First-principles data

transition-state theory on ωB97M-V//r2SCAN+rVV10 gives the reaction O-H* + MoF6 → O-MoF5* + HF on SiOCH model surface of methylated a-SiO$_2$ (2.8 Si-CH$_3$/nm², 1.4 OH/nm²) (1.45 nm² cell, gas at 10 Pa) (remark: r2SCAN+rVV10 missed its lab check on sticking probabilities; one patch of a glass that a learned potential made; the slab may have a lower form) a log10 of the net rate per site in s⁻¹ at 150 °C, ignoring competing reactions of -5.7, a log10 of the net rate per site in s⁻¹ at 250 °C, ignoring competing reactions of -4.7, a log10 of the net rate per site in s⁻¹ at 350 °C, ignoring competing reactions of -4.0 and a log10 of the net rate per site in s⁻¹ at 450 °C, ignoring competing reactions of -3.5.
transition-state theory on rev-vdW-DF2//r2SCAN+rVV10 predicts that the reaction [C6H5S]* + Mo(CO)6 → [C6H5S]Mo(CO)5* + CO at a full inhibitor layer of benzenethiol (bound by PhSH + NH2* → C6H5S* + NH3; 3.4 per nm²) on amorphous Si$_3$N$_4$ with 4.3×10¹⁴ cm⁻² NH$_2$ and 4.3×10¹⁴ cm⁻² NH (1.16 nm² cell, gas at 10 Pa) (remark: not checked against measurements; an unconfirmed saddle; its edge-sharing tetrahedra may be unusually reactive; one patch of a glass that a learned potential made; the separated products may be too high; the slab has a lower form; with estimated vibrations) has a log10 of the net rate per site in s⁻¹ at 150 °C, ignoring competing reactions of -30.1, a log10 of the net rate per site in s⁻¹ at 250 °C, ignoring competing reactions of -24.4 and a log10 of the net rate per site in s⁻¹ at 350 °C, ignoring competing reactions of -20.5.
transition-state theory on r2SCAN+rVV10 gives the reaction N-H* + MoOCl4 → N-MoOCl3* + HCl on amorphous Si$_2$N$_2$O surface terminated with 1.7 NH$_2$, 3.4 OH and 3.4 NH groups per nm² (1.18 nm² cell, gas at 10 Pa) (remark: this method missed its lab check on sticking probabilities; a lower path may exist; its edge-sharing tetrahedra may be unusually reactive; one patch of a glass that a learned potential made; other bonds change too; the slab has a lower form; with estimated vibrations) a log10 of the net rate per site in s⁻¹ at 150 °C, ignoring competing reactions of 0.4, a log10 of the net rate per site in s⁻¹ at 250 °C, ignoring competing reactions of 0.0, a log10 of the net rate per site in s⁻¹ at 350 °C, ignoring competing reactions of -0.2 and a log10 of the net rate per site in s⁻¹ at 450 °C, ignoring competing reactions of -0.4.
transition-state theory on optB88-vdW//r2SCAN+rVV10 predicts that the reaction MoO2Cl2 → MoOCl2* + O* on bare cubic TaN(100), distorted (1.54 nm² cell, gas at 10 Pa) (remark: r2SCAN+rVV10 missed its lab check on sticking probabilities; a higher saddle may lie on the way; a structure isn't fully relaxed; its electronic state is in doubt; other bonds change too; the ideal slab's distortion is peculiar to this cell; the product can fall back, so it assumes a further step that takes 1 s; the product is barely a minimum; the saddle may be that of another motion; with estimated vibrations) has a log10 of the net rate per site in s⁻¹ at 150 °C, ignoring competing reactions of -13.1, a log10 of the net rate per site in s⁻¹ at 250 °C, ignoring competing reactions of -10.6, a log10 of the net rate per site in s⁻¹ at 350 °C, ignoring competing reactions of -8.8 and a log10 of the net rate per site in s⁻¹ at 450 °C, ignoring competing reactions of -7.5.
transition-state theory on ωB97M-V//r2SCAN+rVV10 predicts that the reaction [C6H6N]* + Ru(tmm)(CO)3 → [C6H6N]Ru(tmm)(CO)2* + CO (Ru(tmm)(CO)3 = tricarbonyl(trimethylenemethane)ruthenium) at a full inhibitor layer of aniline (bound by aniline + OH* → C6H6N* + H2O; 3.9 per nm²) on amorphous Ta2O5 with 4.7 OH per nm² (1.27 nm² cell, gas at 10 Pa) (remark: not checked against measurements; one patch of a glass that a learned potential made; the slab has a lower form; with estimated vibrations) has a log10 of the net rate per site in s⁻¹ at 150 °C, ignoring competing reactions of -18.8, a log10 of the net rate per site in s⁻¹ at 250 °C, ignoring competing reactions of -15.4 and a log10 of the net rate per site in s⁻¹ at 350 °C, ignoring competing reactions of -13.0.
transition-state theory on rev-vdW-DF2//r2SCAN+rVV10 gives the reaction Ru(tmm)(CO)3 → Ru(tmm)(CO)2* + CO* (Ru(tmm)(CO)3 = tricarbonyl(trimethylenemethane)ruthenium) at a full inhibitor layer of aniline (bound by aniline → C6H6N* + H*; 2.7 per nm²), less one molecule per cell, on pristine NiSi(010) in the Pnma setting, where b is the smallest lattice parameter (1.13 nm² cell, gas at 10 Pa) (remark: not checked against measurements; from a constrained structure, not a true saddle; other bonds change too; the product can fall back, so it assumes a further step that takes 1 s; the slab has a lower form; the top may be a constrained point on the way into the layer; with estimated vibrations) a log10 of the net rate per site in s⁻¹ at 150 °C, ignoring competing reactions of -5.0, a log10 of the net rate per site in s⁻¹ at 250 °C, ignoring competing reactions of -5.0 and a log10 of the net rate per site in s⁻¹ at 350 °C, ignoring competing reactions of -6.6.
transition-state theory on r2SCAN+rVV10 predicts that the reaction [C2H6N]* + Ru(chd)(CO)3 → [C2H6N]Ru(chd)(CO)2* + CO (Ru(chd)(CO)3 = tricarbonyl(1,3-cyclohexadiene)ruthenium) at a full inhibitor layer of bis(dimethylamino)dimethylsilane (bound by SiMe2(NMe2)2 → SiC4H12N* + C2H6N*; 1.1 per nm²) on TiN (100), bare (1.78 nm² cell, gas at 10 Pa) (remark: not checked against measurements; a spectator ligand has slipped on or left its metal; from a constrained structure, not a true saddle; its electronic state is in doubt; the true top may be higher; with estimated vibrations) has a log10 of the net rate per site in s⁻¹ at 150 °C, ignoring competing reactions of -20.0, a log10 of the net rate per site in s⁻¹ at 250 °C, ignoring competing reactions of -16.8 and a log10 of the net rate per site in s⁻¹ at 350 °C, ignoring competing reactions of -14.5.
transition-state theory on rev-vdW-DF2//r2SCAN+rVV10 gives the reaction O-H* + Ru(cymene)(chd) → O-Ru(cymene)(chd·H)* (Ru(cymene)(chd) = (1,3-cyclohexadiene)(p-cymene)ruthenium) on Cu$_2$O(100) slab with 5.6 bridge-bonded OH per nm² (native Cu oxide model) (1.43 nm² cell, gas at 10 Pa) (remark: this method missed its lab check on sticking probabilities; a lower path may exist; crowded by its periodic images; the product can fall back, so it assumes a further step that takes 1 s) a log10 of the net rate per site in s⁻¹ at 150 °C, ignoring competing reactions of -15.6, a log10 of the net rate per site in s⁻¹ at 250 °C, ignoring competing reactions of -15.8, a log10 of the net rate per site in s⁻¹ at 350 °C, ignoring competing reactions of -15.9 and a log10 of the net rate per site in s⁻¹ at 450 °C, ignoring competing reactions of -16.0.
transition-state theory on ωB97M-V//r2SCAN+rVV10 predicts that the reaction O-H* + MoOF4 → O-MoOF3* + HF on a-TiO$_2$ with an OH site density of 4.1 sites/nm² (1.46 nm² cell, gas at 10 Pa) (remark: r2SCAN+rVV10 missed its lab check on sticking probabilities; one patch of a glass that a learned potential made) has a log10 of the net rate per site in s⁻¹ at 150 °C, ignoring competing reactions of 4.2, a log10 of the net rate per site in s⁻¹ at 250 °C, ignoring competing reactions of 4.2, a log10 of the net rate per site in s⁻¹ at 350 °C, ignoring competing reactions of 3.9 and a log10 of the net rate per site in s⁻¹ at 450 °C, ignoring competing reactions of 3.4.
transition-state theory on optB88-vdW//r2SCAN+rVV10 gives the reaction O-H* + HfI4 → O-HfI3* + HI at a full inhibitor layer of ethanol (bound by EtOH + OH* → C2H5O* + H2O; 5.9 per nm²), less one molecule per cell, on a-HfO$_2$ with an OH site density of 6.7 sites/nm² (1.19 nm² cell, gas at 10 Pa) (remark: not checked against measurements; a lower path may exist; an unconfirmed saddle; one patch of a glass that a learned potential made; with estimated vibrations) a log10 of the net rate per site in s⁻¹ at 150 °C, ignoring competing reactions of -8.0, a log10 of the net rate per site in s⁻¹ at 250 °C, ignoring competing reactions of -6.8 and a log10 of the net rate per site in s⁻¹ at 350 °C, ignoring competing reactions of -6.1.
transition-state theory on rev-vdW-DF2//r2SCAN+rVV10 predicts that the reaction Si-H* + SiMe3(NMe2) → Si-SiMe3* + HNMe2 (SiMe3(NMe2) = (dimethylamino)trimethylsilane) on SiC (4H polytype, (0001) surface, one H bound to each top Si) (0.98 nm² cell, gas at 10 Pa) (remark: this method missed its lab check on sticking probabilities; on the hexagonally stacked one of this polytype's two terraces) has a log10 of the net rate per site in s⁻¹ at 150 °C, ignoring competing reactions of -31.5, a log10 of the net rate per site in s⁻¹ at 250 °C, ignoring competing reactions of -26.0, a log10 of the net rate per site in s⁻¹ at 350 °C, ignoring competing reactions of -22.2 and a log10 of the net rate per site in s⁻¹ at 450 °C, ignoring competing reactions of -19.5.
transition-state theory on HSE06-D3(BJ)//r2SCAN+rVV10 gives the reaction O-H* + HfCl4 → O-HfCl3* + HCl at a full inhibitor layer of butylphosphonic acid (bound by BuPO3H2 + OH* → PC4H10O3* + H2O; 5.4 per nm²) on a-Al$_2$O$_3$ with an OH site density of 7.2 sites/nm² (1.11 nm² cell, gas at 10 Pa) (remark: not checked against measurements; from a constrained structure, not a true saddle; one patch of a glass that a learned potential made; the final products' energy is unknown; the reference layer relaxed to a lower form; the slab has a lower form; with estimated vibrations) a log10 of the net rate per site in s⁻¹ at 150 °C, ignoring competing reactions of -72.8, a log10 of the net rate per site in s⁻¹ at 250 °C, ignoring competing reactions of -58.9 and a log10 of the net rate per site in s⁻¹ at 350 °C, ignoring competing reactions of -49.4.
transition-state theory on optB88-vdW//r2SCAN+rVV10 gives the reaction Ru(dmbd)(CO)3 → Ru(dmbd)(CO)2* + CO* (Ru(dmbd)(CO)3 = tricarbonyl(2,3-dimethylbutadiene)ruthenium) at a full inhibitor layer of acetylacetone (enol) (bound by Hacac → C5H7O2* + ½ H2; 2.5 per nm²) on Ru (0001), bare (1.57 nm² cell, gas at 10 Pa) (remark: not checked against measurements; from a constrained structure, not a true saddle; the inhibitors move aside, over an unknown barrier; the top may be a constrained point on the way into the layer; with estimated vibrations) a log10 of the net rate per site in s⁻¹ at 150 °C, ignoring competing reactions of -13.1, a log10 of the net rate per site in s⁻¹ at 250 °C, ignoring competing reactions of -11.1 and a log10 of the net rate per site in s⁻¹ at 350 °C, ignoring competing reactions of -9.7.
transition-state theory on optB88-vdW//r2SCAN+rVV10 gives the reaction [C6H5N]H* + MoO2Cl2 → [C6H5N]MoO2Cl* + HCl at a full inhibitor layer of aniline (bound by aniline → C6H6N* + ½ H2; 2.0 per nm²) on Co (0001), bare (1.47 nm² cell, gas at 10 Pa) (remark: not checked against measurements; from a constrained structure, not a true saddle; the separated products may be too high; with estimated vibrations) a log10 of the net rate per site in s⁻¹ at 250 °C, ignoring competing reactions of 4.2, a log10 of the net rate per site in s⁻¹ at 400 °C, ignoring competing reactions of 4.1 and a log10 of the net rate per site in s⁻¹ at 550 °C, ignoring competing reactions of 3.8.
transition-state theory on r2SCAN+rVV10 predicts that the reaction Mo(MeCp)(CO)2(NO) → O* + C8H7MoNO2* (Mo(MeCp)(CO)2(NO) = dicarbonyl(methylcyclopentadienyl)(nitrosyl)molybdenum) at a full inhibitor layer of acetic acid (bound by AcOH → C2H3O2* + ½ H2; 7.4 per nm²), less one molecule per cell, on bare W(110) (1.48 nm² cell, gas at 10 Pa) (remark: not checked against measurements; a product has no bond to the surface, and might desorb; its electronic state is in doubt; with estimated vibrations) has a log10 of the net rate per site in s⁻¹ at 150 °C, ignoring competing reactions of -18.3, a log10 of the net rate per site in s⁻¹ at 250 °C, ignoring competing reactions of -15.8 and a log10 of the net rate per site in s⁻¹ at 350 °C, ignoring competing reactions of -14.1.
transition-state theory on rev-vdW-DF2//r2SCAN+rVV10 gives the reaction [CH3S]* + HfCl4 → Cl* + [CH3S]HfCl3 at a full inhibitor layer of methanethiol (bound by MeSH → CH3S* + ½ H2; 6.1 per nm²) on Cu (111), bare (1.48 nm² cell, gas at 10 Pa) (remark: not checked against measurements; from a constrained structure, not a true saddle; the separated products may be too high; with estimated vibrations) a log10 of the net rate per site in s⁻¹ at 150 °C, ignoring competing reactions of -4.1, a log10 of the net rate per site in s⁻¹ at 250 °C, ignoring competing reactions of -2.3 and a log10 of the net rate per site in s⁻¹ at 350 °C, ignoring competing reactions of -1.1.
transition-state theory on optB88-vdW//r2SCAN+rVV10 gives the reaction RuCp2 → Ru(C5H5)* + C5H5* (RuCp2 = bis(cyclopentadienyl)ruthenium) on a-WO$_3$ with 4.1 OH/nm² (W native oxide model) (1.46 nm² cell, gas at 10 Pa) (remark: r2SCAN+rVV10 missed its lab check on sticking probabilities; an upper limit; from a constrained structure, not a true saddle; one patch of a glass that a learned potential made; the product can fall back, so it assumes a further step that takes 1 s; with estimated vibrations) a log10 of the net rate per site in s⁻¹ at 150 °C, ignoring competing reactions of -31.1, a log10 of the net rate per site in s⁻¹ at 250 °C, ignoring competing reactions of -27.6, a log10 of the net rate per site in s⁻¹ at 350 °C, ignoring competing reactions of -25.2 and a log10 of the net rate per site in s⁻¹ at 450 °C, ignoring competing reactions of -23.5.
transition-state theory on optB88-vdW//r2SCAN+rVV10 gives the reaction Mo(CO)6 → Mo(CO)5* + CO on NH$_2$/NH$_3$-terminated AlN(0001), with NH$_2$ on 3/4 and NH$_3$ on 1/4 of the topmost Al atoms (1.00 nm² cell, gas at 10 Pa) (remark: r2SCAN+rVV10 missed its lab check on sticking probabilities; the polar slab has an unscreened field) a log10 of the net rate per site in s⁻¹ at 150 °C, ignoring competing reactions of -10.1, a log10 of the net rate per site in s⁻¹ at 250 °C, ignoring competing reactions of -8.1, a log10 of the net rate per site in s⁻¹ at 350 °C, ignoring competing reactions of -6.7 and a log10 of the net rate per site in s⁻¹ at 450 °C, ignoring competing reactions of -5.7.
transition-state theory on rev-vdW-DF2//r2SCAN+rVV10 predicts that the reaction MoOCl4 → MoCl4* + O* at a full inhibitor layer of butanethiol (bound by BuSH → C4H9S* + ½ H2; 5.9 per nm²) on bare Mo(110) (1.54 nm² cell, gas at 10 Pa) (remark: not checked against measurements; each molecule is taken to wait as the bound ion; from a constrained structure, not a true saddle; the adsorbed precursor is ionized, so this holds only at about one per cell; the inhibitors move aside, over an unknown barrier; the product can fall back, so it assumes a further step that takes 1 s; the top may be a constrained point on the way into the layer; with estimated vibrations) has a log10 of the net rate per site in s⁻¹ at 250 °C, ignoring competing reactions of -1.9, a log10 of the net rate per site in s⁻¹ at 400 °C, ignoring competing reactions of -2.6 and a log10 of the net rate per site in s⁻¹ at 550 °C, ignoring competing reactions of -4.5.